Simulation summary

When the N_O defect in amorphous InGaZnO4 with a low mass density of 5.53 g cm⁻³ (O site, original bond lengths 1.87 Å (Ga) and 2.11, 2.24, 2.42 Å (In), Fermi energy at the CBM, relative to ½N2 and ½O2) is calculated with r2SCAN (remark: a learned potential made the glass; not checked against measurements, and a related check on crystals missed; one site in one model; includes a lasting rearrangement of the glass), the formation energy at charge +1 is 4.92 eV.
When CH3C(CH)CHC(CH2)CH3 on Ru(0001) is calculated with RPBE//rev-vdW-DF2 (remark: the same calculation in rev-vdW-DF2 missed its lab check), the energy of formation from CH4(g) and H2(g) is 7.02 eV.
When H atom adsorbed on Mo(110) at a Si precoverage of 10.7 nm⁻² (1.12 nm² surface supercell) is calculated with RPBE//rev-vdW-DF2 (remark: the same calculation in rev-vdW-DF2 missed its lab check on clean surfaces), the formation energy with H2(g) as the reference state is -0.41 eV and the change in E_ads with respect to the pristine surface (positive = less strongly bound) is 0.17 eV.